DFT results

Ti(CH3NCH2)(N(CH3)2)Cl2 adsorbed on Si/Ti-terminated C54-TiSi2(131) (axes a < b < c); rev-vdW-DF2; d_min(Ti–Si), adsorbate Ti to surface Si: 2.60 Å; shortest adsorbate-surface Ti-Ti bond length: 3.04 Å; d_min(C–Si), adsorbate C to surface Si: 1.95 Å; d_min(N–Ti), adsorbate N to surface Ti: 2.04 Å; d_min(C–Ti), adsorbate C to surface Ti: 2.56 Å; d_min(Cl–Ti), adsorbate Cl to surface Ti: 2.37 Å